SnCaK₂S₄ (P2/m, monoclinic) by GGA-PBEsol → hole mass (harmonic mean over directions) 0.554 m_e, shear modulus (Hill average) 25.08 GPa, Young's modulus (Hill average) 62.58 GPa, Poisson's ratio (Hill average) 0.248, longitudinal speed of sound in a polycrystal 4.928 km/s
Zn₂BeHg₂MgS₆ (Cm, monoclinic) by SevenNet-0 (machine-learned potential) → bulk modulus 59 GPa
AlAuNi₂ (P4/mmm, tetragonal), in the Ni₂AuGa lattice by GGA-PBEsol → mean Fermi velocity 2.704 10⁵ m/s, largest spin moment on one atom 0.000 μB
Zn₃Mg₃S₂Te₄ (P3m1, trigonal) by AM05 → calculated band gap 0.6 eV